WMoCuAl₅ intermetallic (#123) / EAM (force field) / bulk modulus 91 GPa
chalcopyrite silver aluminum sulfide / DFT-PBE / bulk modulus 64 GPa
C₂GeHgZr₄ (#187) / PET-MAD-S 1.6 (machine-learned potential) / bulk modulus 115 GPa
PbSiGe2 (P-4m2), on the lattice of SnSiGe2 / DFT-PBEsol / bulk modulus 69 GPa
CdFeO₂ (cadmium iron oxide) (#123), on the lattice of MgCdO2 / PET-OMat-S (machine-learned potential) / bulk modulus 149 GPa
rutile (titanium dioxide) / MACE-MPA-0 (machine-learned potential) / bulk modulus 199 GPa; vs experimental value: bulk modulus = 209 GPa (rutile, from high-pressure experiments)
double perovskite Cs2AgSbBr6 (Fm-3m) / DFT-r2SCAN / bulk modulus 26 GPa
Ga2Al2PSb3 (P-4m2) / DFT-PBEsol / bulk modulus 58 GPa
Ir₄NiSi₁₀ (iridium nickel silicide) (#87) / MACE-MPA-0 (machine-learned potential) / bulk modulus 181 GPa
magnesium germanium nitride (MgGeN₂) (#187) / PET-OMat-S (machine-learned potential) / bulk modulus 139 GPa
WC (F-43m) / DFT (LDA) / bulk modulus 288 GPa; vs experimental value: WC (hexagonal, P-6m2): bulk modulus = 439 GPa
TaNbSb₂ (tantalum niobium antimonide) (#44) / DFT-PBE / bulk modulus 130 GPa